B on Al's site next to a vacancy of N in wurtzite AlN (space group P63mc) (charge 0, spin 1/2, about Cs symmetry, nucleus: N with 1 B at 1.60 Å and 3 Al at 1.90 to 1.94 Å, 1.6 Å from the atom with the most spin) was studied in r2SCAN on HSE06 geometries (remark: in a test radical the isotropic part was over 25% off the all-electron value), where its ¹⁴N isotropic hyperfine coupling constant equals 16.9 MHz and its ¹⁴N anisotropic hyperfine constant b (A∥ = a + 2b) equals 1.84 MHz.